Calculated properties

- Ir6NbTi5 (No. 71): r2SCAN a-axis length 4.185 Å, lattice parameter b 7.023 Å, cell length c 12.24 Å, crystal density 13.72 g/cm^3, average distance from each atom to its closest neighbor 2.625 Å